Simulation summary

When a surface Al atom (bonded to 5 O; 1.5 Å below the adsorbate-free surface's top heavy atom) beside reacted SiHMe3 (split into C2H7Si (on Al and O) and CH3 (on Al)) on clean α-Al2O3(0001) surface (at a coverage of 0.73/nm²) is calculated with r2SCAN ΔSCF on r2SCAN+rVV10 geometries (remark: its lab check passed, but had no case like this; its calibration, in a metal, may not carry over; other products may be lower), the Al 2p3/2 binding energy (referenced to the vacuum level of the adsorbate-free surface, calibrated to one measured line) is 78.97 eV.